| formula | system | functional | remark | result |
|---|---|---|---|---|
| a-In-Zn-O (cation ratio In:Zn = 1:3) | O atom (bonded to 4 Zn at 1.89 to 2.03 Å), defect-free, quenched sample 5 | LAK on r²SCAN geometries | such values missed their lab check; a learned potential made the glass | quadrupole coupling C_Q of ¹⁷O 2.20 MHz |
| amorphous In-Ga-Zn oxide (In:Ga:Zn = 2:3:1) | O atom (bonded to 1 In, 2 Ga and 1 Zn; 3.90 Å from the defect) at interstitial H (charge -1; as H on metal; nearest metals Zn at 1.7 Å, Zn at 2.0 Å, In at 2.4 Å, In at 2.8 Å and Ga at 3.6 Å) | r2SCAN meta-GGA | such values missed their lab check; a learned potential made the glass; usually not the lowest form at this charge; includes a lasting rearrangement of the glass | quadrupole coupling C_Q of ¹⁷O 1.46 MHz; field-gradient asymmetry η 0.65 |
| amorphous In-Ga-Zn oxide (In:Ga:Zn = 3:2:1) | O atom (bonded to 2 In, 1 Ga and 1 Zn; to 1 In, 1 Ga and 1 Zn without the defect; 3.68 Å from the defect) at an O vacancy holding one H (charge -1; as H on metal; the missing O was bonded to 1 In, 1 Ga and 1 Zn; nearest metals Zn at 1.9 Å, Ga at 1.9 Å, In at 2.2 Å, Ga at 3.2 Å and In at 3.7 Å) | LAK on r²SCAN geometries | such values missed their lab check; a learned potential made the glass; metals trap two of the electrons, and in HSE06 such forms are almost never as stable as charge +1 | quadrupole coupling C_Q of ¹⁷O -2.72 MHz |
| a-Ga-Zn-O (cation ratio Ga:Zn = 1:1) | O atom (bonded to 3 Ga and 1 Zn; to 3 Ga without the defect; 2.64 Å from the defect) at an O vacancy holding two H (charge +2; as one H on metal and a hydroxyl; the missing O was bonded to 2 Ga and 1 Zn; nearest metals Zn at 1.7 Å, Ga at 1.8 Å, Ga at 3.0 Å, Ga at 3.1 Å and Ga at 3.6 Å) | LAK on r²SCAN geometries | such values missed their lab check; a learned potential made the glass; includes a lasting rearrangement of the glass | quadrupole coupling C_Q of ¹⁷O 2.71 MHz |
| a-Ga-Zn-O (cation ratio Ga:Zn = 1:2) | O atom (bonded to 1 Ga and 2 Zn; 3.93 Å from the defect) at interstitial H (charge +1; as a hydroxyl; nearest metals Zn at 2.3 Å, Zn at 2.4 Å, Ga at 2.5 Å, Zn at 2.5 Å and Zn at 2.5 Å) | HSE06 on r²SCAN geometries | such values missed their lab check; a learned potential made the glass | quadrupole coupling C_Q of ¹⁷O -4.37 MHz |
| amorphous 2:1:3 indium-gallium-zinc oxide | O atom (bonded to 1 In, 1 Ga and 2 Zn; 3.64 Å from the defect) at an O vacancy holding one H (charge -1; as H on metal; the missing O was bonded to 1 In and 3 Zn; nearest metals Zn at 2.0 Å, Zn at 2.2 Å, In at 2.2 Å, Zn at 2.4 Å and Zn at 3.2 Å) | HSE06 on r²SCAN geometries | such values missed their lab check; a learned potential made the glass; it may ionize in a larger cell; metals trap two of the electrons, and in HSE06 such forms are almost never as stable as charge +1 | quadrupole coupling C_Q of ¹⁷O -2.38 MHz |
| amorphous 3:1:1 indium-gallium-zinc oxide | O atom (bonded to 2 In and 1 Zn; 3.31 Å from the defect) at an O vacancy (charge 0; the missing O was bonded to 2 In and 1 Ga; nearest metals In at 1.4 Å, Ga at 1.8 Å, In at 2.9 Å, In at 3.3 Å and Zn at 3.5 Å) | HSE06 on r²SCAN geometries | such values missed their lab check; a learned potential made the glass; includes a lasting rearrangement of the glass | quadrupole coupling C_Q of ¹⁷O 4.97 MHz |
| a-In-Ga-O (cation ratio In:Ga = 1:5) | O atom (bonded to 1 In and 2 Ga; 3.28 Å from the defect) at interstitial H (charge -1; as a hydroxyl; nearest metals Ga at 2.6 Å, Ga at 2.6 Å, Ga at 2.7 Å, Ga at 2.8 Å and Ga at 3.0 Å) | HSE06 on r²SCAN geometries | such values missed their lab check; a learned potential made the glass; metals trap two of the electrons, and in HSE06 such forms are almost never as stable as charge +1; includes a lasting rearrangement of the glass | quadrupole coupling C_Q of ¹⁷O 1.72 MHz |